DFT results

At the r2SCAN+rVV10 level, monoclinic Na2 Pb3 S6 U1 in C2/m shows a shortest U–S bond length of 2.70 Å, a shortest Pb–S bond length of 2.87 Å and a shortest Na–S bond length of 2.89 Å. According to r²SCAN, La7RhPt4 in Cm has a 5d orbital population per La atom (occupied states) of 2.0, a barycentre of the filled part of the La 5d band referenced to the Fermi energy of -2.34 eV, a 4f orbital population per La atom (occupied states) of 0.2, a barycentre of the filled part of the La 4f band referenced to the Fermi energy of -2.46 eV, a 4d orbital population per Rh atom (occupied states) of 8.3 and a barycentre of the filled part of the Rh 4d band referenced to the Fermi energy of -2.67 eV.